{"formula": "non-crystalline InGaZnO₄ formed by cooling at 270 kelvin per picosecond", "case": "Zn atom (neighbours O at 1.83, 1.88 and 1.97 Å; nearest metal Zn at 2.80 Å; 2.24 Å from the defect) at interstitial H (charge +1; as a hydroxyl; nearest metals Zn at 2.2 Å, Ga at 2.4 Å, Zn at 2.6 Å, Zn at 2.7 Å and In at 2.7 Å)", "xc": "r2SCAN ΔSCF", "remark": "not checked against measurements; a learned potential made the glass; without the cell's charged background, about 0.2 eV higher per unit of positive charge", "core-level Zn 2p binding-energy shift (relative to its element's mean in the defect-free film) [eV]": 1.13}